Calculated properties

tungsten carbide (P-6m2, hexagonal), Ag in solid solution, rich limits set by the pure elements or spontaneous vacancies, ignoring other compounds by r2SCAN meta-GGA (remark: this method missed its lab check) -> equilibrium activation energy Q for diffusion via W vacancies in the W-rich limit, measured from its lowest-energy site 9.49 eV, activation energy for W-vacancy-mediated diffusion at equilibrium under C-rich conditions, referenced to the most stable site 9.03 eV